Simulation summary

transition-state theory with Eckart tunneling on ωB97M-V//ωB97X-D3(BJ) predicts that the gas-phase reaction Al(CH3)3 + SiCl(OSiH3)3 → Al(CH3)2Cl + Si(CH3)(OSiH3)3 (second reactant: a molecular model of a chloride; surface modeled: silica) (remark: not checked against measurements) has a log10(k∞/cm³ molecule⁻¹ s⁻¹) at 100 °C of -27.2, a log10(k∞/cm³ molecule⁻¹ s⁻¹) at 200 °C of -24.8, a log10(k∞/cm³ molecule⁻¹ s⁻¹) at 300 °C of -23.3 and a log10(k∞/cm³ molecule⁻¹ s⁻¹) at 400 °C of -22.1.
transition-state theory with Eckart tunneling on CCSD(T)//ωB97X-D3(BJ) predicts that the reaction of TaF5 with HBr to form TaBrF4 and HF in the gas phase (remark: the same calculation in ωB97M-V missed its lab check on rates; its basis overbinds saddles with such heavy atoms, so the barrier is probably too low) has a log10(k∞/cm³ molecule⁻¹ s⁻¹) at 100 °C of -16.5, a log10(k∞/cm³ molecule⁻¹ s⁻¹) at 200 °C of -15.8, a log10(k∞/cm³ molecule⁻¹ s⁻¹) at 300 °C of -15.3 and a log10(k∞/cm³ molecule⁻¹ s⁻¹) at 400 °C of -14.9.
transition-state theory with Eckart tunneling on CCSD(T)//ωB97X-D3(BJ) gives the O-transfer channel of the gas-phase IrCl3 + N2O reaction leading to IrOCl3 + N2 (remark: the same calculation in ωB97M-V missed its lab check on rates; a large T1 diagnostic; needs a change of spin, so may be far slower; strong spin-orbit coupling is left out; a far lower saddle may exist; its basis overbinds saddles with such heavy atoms, so the barrier is probably too low) a log10 k (k in cm³ molecule⁻¹ s⁻¹, 100 °C, triplet path, high-pressure limit) of -17.9, a log10 k (k in cm³ molecule⁻¹ s⁻¹, 200 °C, triplet path, high-pressure limit) of -16.9, a log10 k (k in cm³ molecule⁻¹ s⁻¹, 300 °C, triplet path, high-pressure limit) of -16.1 and a log10 k (k in cm³ molecule⁻¹ s⁻¹, 400 °C, triplet path, high-pressure limit) of -15.6.
transition-state theory with Eckart tunneling on PBE0-D3(BJ)//ωB97X-D3(BJ) predicts that Ir(acac)(cod) + SiHCl3 → Ir(SiCl3)(cod) + Hacac (gas phase) (Hacac: acetylacetone (enol), acac: acetylacetonate, cod: 1,5-cyclooctadiene) (remark: not checked against measurements) has a log10(k∞/cm³ molecule⁻¹ s⁻¹) at 100 °C of -19.1, a log10(k∞/cm³ molecule⁻¹ s⁻¹) at 200 °C of -18.0, a log10(k∞/cm³ molecule⁻¹ s⁻¹) at 300 °C of -17.7 and a log10(k∞/cm³ molecule⁻¹ s⁻¹) at 400 °C of -17.4.
transition-state theory with Eckart tunneling on PBE0-D3(BJ)//ωB97X-D3(BJ) gives the gas-phase protolysis NiCp2 + PH3 → Ni(PH2)Cp + CpH (remark: the same calculation in ωB97M-V missed its lab check on rates) a log10(k∞/cm³ molecule⁻¹ s⁻¹) at 100 °C of -27.6, a log10(k∞/cm³ molecule⁻¹ s⁻¹) at 200 °C of -24.4, a log10(k∞/cm³ molecule⁻¹ s⁻¹) at 300 °C of -22.2 and a log10(k∞/cm³ molecule⁻¹ s⁻¹) at 400 °C of -20.7.
transition-state theory with Eckart tunneling on PBE0-D3(BJ)//ωB97X-D3(BJ) predicts that the gas-phase protolysis Cu(P(CH3)3)(acac) + HCl → Cu(P(CH3)3)Cl + Hacac (Hacac: acetylacetone (enol), acac: acetylacetonate) (remark: the same calculation in ωB97M-V missed its lab check on rates; overstated, as the saddle lies below the reactants) has a log10(k∞/cm³ molecule⁻¹ s⁻¹) at 100 °C of -9.7, a log10(k∞/cm³ molecule⁻¹ s⁻¹) at 200 °C of -10.5, a log10(k∞/cm³ molecule⁻¹ s⁻¹) at 300 °C of -11.1 and a log10(k∞/cm³ molecule⁻¹ s⁻¹) at 400 °C of -11.5.
transition-state theory with Eckart tunneling on ωB97M-V//ωB97X-D3(BJ) predicts that the reaction of B(CH3)2(OCH3) with CH3OH to form B(CH3)(OCH3)2 and CH4 in the gas phase (remark: this method missed its lab check on rates) has a log10(k∞/cm³ molecule⁻¹ s⁻¹) at 100 °C of -31.0, a log10(k∞/cm³ molecule⁻¹ s⁻¹) at 200 °C of -27.7, a log10(k∞/cm³ molecule⁻¹ s⁻¹) at 300 °C of -25.5 and a log10(k∞/cm³ molecule⁻¹ s⁻¹) at 400 °C of -23.8.
transition-state theory with Eckart tunneling on ωB97M-V//ωB97X-D3(BJ) gives ligand exchange between Hf(CH3O)4 and SiH3N(CH3)2 to give Hf(N(CH3)2)(CH3O)3 and SiH3OCH3 in the gas phase (remark: not checked against measurements; part of the path wasn't followed, so the barrier may be higher) a log10(k∞/cm³ molecule⁻¹ s⁻¹) at 100 °C of -18.7, a log10(k∞/cm³ molecule⁻¹ s⁻¹) at 200 °C of -17.9, a log10(k∞/cm³ molecule⁻¹ s⁻¹) at 300 °C of -17.4 and a log10(k∞/cm³ molecule⁻¹ s⁻¹) at 400 °C of -16.9.